Calculated properties

[PBEsol] LaScCu4 (10-10) in P6/mmm, 11.0 Å thick layer: specific surface energy = 1.55 J/m^2
[PBEsol+SOC] Co6Cu (001) in C2/m, 7.3 Å thick layer: specific surface energy = 2.98 J/m^2
[PBEsol] Hf2TiSi2 in P4/mbm, (100) surface, 10.1 Å film: specific surface energy = 2.67 J/m^2
[TM] MnPt3 (0001) in P63/mmc, 9.0 Å thick layer (remark: doubtful: it includes the strain energy of another functional's geometry): specific surface energy = 2.03 J/m^2
[r2SCAN] ZnVO3 in Pnma, (100) surface, 5.1 Å film: specific surface energy = 1.03 J/m^2
[optB88-vdW] CaO2 in Immm, (001) surface, 11.4 Å film: specific surface energy = 0.98 J/m^2
[MEAM (force field)] Pd6Al5 (001) in Immm, 19.3 Å thick layer: specific surface energy = 1.00 J/m^2
[HSE06] La2CoAg in P21/m, (010) surface, 6.7 Å film (remark: doubtful: it includes the strain energy of another functional's geometry): specific surface energy = 0.58 J/m^2
[r2SCAN] HgZn2SSe2 in Cm, (010) surface, 8.0 Å film: specific surface energy = 0.33 J/m^2
[PBEsol] NbPt (100) in Pmma, 4.6 Å thick layer: specific surface energy = 2.35 J/m^2
[PET-OMat-S (machine-learned potential)] Zr5RuFe4 in P4/mmm, (101) surface, 6.2 Å film: specific surface energy = 2.20 J/m^2
[r2SCAN] Ag2SnSe3 (010) in Imm2, 12.6 Å thick layer: specific surface energy = 0.21 J/m^2
[HSE06] GaTaO4 (gallium tantalate) in C2/m, (110) surface plane, 3.6 Å thick layer: specific surface energy = 0.70 J/m^2
[MACE-MPA-0 (machine-learned potential)] CuZnOS (11-20) in P3m1, 10.0 Å thick layer: specific surface energy = 0.38 J/m^2
[BEEF-vdW] Fr2PdBr6 (111) in Fm-3m, 18.6 Å thick layer (remark: doubtful: it includes the strain energy of another functional's geometry): specific surface energy = 0.13 J/m^2
[LDA] Y3RuIn3Ge2 (10-10) in P-62m, 12.5 Å thick layer (remark: doubtful: it includes the strain energy of another functional's geometry): specific surface energy = 1.29 J/m^2
[r2SCAN] Cs2GeF2Cl4 in I4/mmm, (100) surface, 10.5 Å film: specific surface energy = 0.13 J/m^2
[r2SCAN] PdAu2Sn6 in C2/m, (100) surface, 5.0 Å film: specific surface energy = 0.64 J/m^2
[HSE06] Co4Ni3 (0001) in P63/m, 9.9 Å thick layer (remark: doubtful: it includes the strain energy of another functional's geometry): specific surface energy = 1.56 J/m^2
[PBEsol] Pr2CuO4 (praseodymium cuprate) in I4/mmm, (100) surface plane, 5.9 Å thick layer: specific surface energy = 1.23 J/m^2
[PET-OMat-S (machine-learned potential)] ScNi5Al4 in P4/mmm, (110) surface, 8.2 Å film: specific surface energy = 1.43 J/m^2
[HSE06] AlSnS2 (100) in I4/mcm, 3.9 Å thick layer (remark: doubtful: it includes the strain energy of another functional's geometry): specific surface energy = 0.19 J/m^2
[SevenNet-l3i5 (machine-learned potential)] Hf3N2 (10-11) in R-3c, 9.1 Å thick layer: specific surface energy = 1.31 J/m^2
[r2SCAN] PdNi5 (11-20) in P-6m2, 6.3 Å thick layer: specific surface energy = 1.96 J/m^2
[MACE-MPA-0 (machine-learned potential)] ZrNiGe half-Heusler (110), 10.3 Å thick layer: specific surface energy = 1.85 J/m^2
[HSEsol] SrIrNiZn (11-20) in R3m, 8.4 Å thick layer (remark: doubtful: it includes the strain energy of another functional's geometry): specific surface energy = 1.45 J/m^2
[HSE06] BaAl2Te4 (100) in P4/nbm, 12.7 Å thick layer: specific surface energy = 0.18 J/m^2
[MACE-MPA-0+D3(BJ) (machine-learned potential)] MgSnN2 (magnesium tin nitride) in I-42d, (110) surface plane, 8.5 Å thick layer: specific surface energy = 2.02 J/m^2
[HSE06] Cd4HgSeTe4 (010) in Cm, 6.8 Å thick layer: specific surface energy = 0.24 J/m^2
[WC] La2NiTiO6 in P21/c, (010) surface, 5.5 Å film (remark: doubtful: it includes the strain energy of another functional's geometry): specific surface energy = 1.27 J/m^2
[r²SCAN+rVV10] Ta7Mo (100) in I4/mmm, 11.5 Å thick layer: specific surface energy = 2.93 J/m^2
[r²SCAN+D3(BJ)] LaZrCu (001) in Cmcm, 9.9 Å thick layer: specific surface energy = 1.45 J/m^2